Simulation summary

Formula	Space group	System	Method	Adsorption energy of N by BEEF-vdW [eV]
aluminum titanium niobium sulfide (AlTi2Nb26S48)	No. 162	(0001) face, slab: large	BEEF-vdW, on RPBE's structures	-0.25